Calculated properties

beta-gallium oxide (space group C2/m), complex of Fe on the Ga site and In on the Ga site, charge +1, spin 2, on the Ga site with 6 O at a mean 2.00 Å and the Ga site with 6 O at a mean 2.00 Å, about C1 symmetry, nucleus: Fe with 6 O at 1.82 to 2.10 Å, part of the defect and with the most spin | PBEsol on HSE06 geometries (remark: the ground state is unsure) | net unpaired spin inside the atomic Voronoi polyhedron 3.201 electrons
Mg-doped SiGe (F-43m, 7.3×10²⁰ cm⁻³, 3.12% of Ge sites substituted), non-SOC calculation, ordered alloy host at its undoped r2SCAN lattice constants, periodic neutral impurity array | HSE06 on r²SCAN geometries (remark: not checked against measurements; its carriers are neither clearly free nor bound) | energy separation of the L valley from the lowest conduction band minimum in the undoped crystal 0.427 eV | doping-induced change in the conduction valley offset EL − Ec 0.021 eV
4H-silicon carbide (space group P6₃mc), complex of C on the Si site and F on the C site, 4H polytype, charge -3, on the Si site with 4 C at 1.89 to 1.90 Å, atom: C with 1 F at 1.42 Å and 3 Si at 1.86 to 1.87 Å, 1.4 Å from the defect | HSE06 ΔSCF on r²SCAN geometries (remark: such values missed their lab check) | C 1s binding energy shift with respect to the corresponding site in the pristine bulk 0.46 eV | C 1s core-level binding energy shift relative to the average over C sites in the perfect crystal 0.49 eV
ordered Hf₀.₅Zr₀.₅O₂ (space group Pc), complex of Ga on the Hf site and an O monovacancy, polar orthorhombic phase, Hf and Zr in alternate (001) planes, charge 0, spin 1/2, on the O site with 2 Hf and 1 Zr at a mean 2.11 Å, about C1 symmetry, nucleus: Zr with 6 O at 2.01 to 2.19 Å, 3.98 Å from the atom with the most spin | DFT-HSE06 (remark: this charge is never the stable one; the isotropic part is numerically unsure by about 3 MHz; the isotropic part lacks core polarization) | a_iso(⁹¹Zr) -17.0 MHz
complex of one oxygen vacancy and added NH near the boundary between an amorphous SiO₂ film and the underlying amorphous InGaZnO₄ (atomistic model 2), within non-crystalline InGaZnO₄, 1.3 Å from interface no. 2 | HISS (remark: one site in one model; the glass itself may hold the carrier; the passivant doesn't stay bonded at the defect; the defect moves or rebonds away from this site; includes a wider rearrangement of the stack; an unsure charge correction; the same calculation in HSE06 missed its lab check) | ε(+5/0) − E_VBM, a-InGaZnO₄ 2.68 eV
amorphous In-Ga-Zn oxide (In:Ga:Zn = 2:1:3), Zn atom (neighbours O at 1.90, 1.92 and 1.97 Å; H at 1.76 Å; nearest metal Zn at 2.87 Å; 1.76 Å from the defect) at an O vacancy holding one H (charge +1; as H on metal; the missing O was bonded to 2 In and 2 Zn; nearest metals Zn at 1.8 Å, In at 2.0 Å, In at 2.5 Å, Zn at 2.7 Å and In at 3.5 Å) | r²SCAN ΔSCF (remark: not checked against measurements; a learned potential made the glass; without the cell's charged background, about 0.2 eV higher per unit of positive charge) | Zn 2p core-level shift (CLS) from the mean Zn binding energy in the pristine film 0.31 eV
H stripping from AlH₃(N(CH₃)₃)* to AlH₂(N(CH₃)₃)* + H* on Mo(110) precovered with 8.0 Cl per nm², surface cell area 1.12 nm² | harmonic transition-state theory on RPBE//rev-vdW-DF2 (remark: the barrier may be too high, as the path starts above the reactants' lowest state; the saddle has no imaginary mode on a rigid slab; the layer rearranges into a higher form than its reference, and a lower one may exist; may be too fast, as any rise to the separated fragments isn't counted) | log10 of the probability of reaction per impinging gas molecule at 300 °C, provided the layer does not block it -7.3
additional C atom in a-W₂C, averaged over cells | r²SCAN on a learned potential's geometries (remark: a learned potential made the glass; too high, as those sites weren't relaxed in DFT) | median ΔE of the other sites relative to the lowest-energy site 2.27 eV